DFT results

According to PET-OMat-S (machine-learned potential), the (110) Zr3Ti2N5 surface (I4/mmm, tetragonal) (8.9 Å film) has an E_surf of 1.06 J m⁻².
According to PBEsol, Mg6Sn5Bi (Immm, orthorhombic) has a Debye temperature from elastic wave velocities of 168.5 K.
According to r²SCAN+D4, a neutral aluminum vacancy (VAl) (site 3 of 4) in InGaAl2N4 (Pm, monoclinic) (32-atom cell, from the pure elements) (remark: doubtful: it includes the strain energy of another functional's geometry) has a ΔE_f of 9.10 eV.
According to HSE06, Hg substituting for Cu in stannite Cu2CdSnS4 (I-42m) (1 in 8) (remark: doubtful: it includes the strain energy of another functional's geometry) has a substitutional energy of 1.83 eV.
At the B3PW91 level, a neutral magnesium vacancy (VMg) in Rb2MgCl2Br2 (I4/mmm, tetragonal) (35-atom cell) shows a calculated largest energy gap near the Fermi level of 5.342 eV, a net spin magnetic moment per cell of 2 μB and a highest spin magnetic moment among all atomic sites of 0.435 μB.
According to r2SCAN, Pd substituting for Cu in Pt7Cu (Fm-3m) (1 in 4) has a density of states N(E) averaged over approximately E_F ± 0.4 eV of 1.235 states/eV per atom.
According to r2SCAN, the (010) NbW3Mo8 surface (Cmmm, orthorhombic) (9.4 Å film) has a work function φ of 4.11 eV.
According to r2SCAN, niobium incorporated on the scandium sublattice (NbSc) in Sc2Zn3In3 (Pmmm, orthorhombic) (25% Nb) has a density of states N(E) averaged over approximately E_F ± 0.4 eV of 0.344 states/eV per atom.
According to HSE06, Ti5Ga2N3 (R-3m, rhombohedral) has a density of states N(E) averaged over approximately E_F ± 0.4 eV of 0.360 states/eV per atom.
According to PBEsol, a (100) film of SrAu2Al2 (about 9 Å thick (on the ordered crystal's own axes), with In for the outermost Al) has a density of states N(E) averaged over approximately E_F ± 0.2 eV of 0.599 states/eV per atom.
At the SOGGA level, LaYPd6 (P4/mmm, tetragonal) shows a density of states N(E) averaged over approximately E_F ± 0.4 eV of 0.495 states/eV per atom.
According to PBEsol, InBiSb (P63/mmc, hexagonal) has an E_f of 0.05 eV/atom.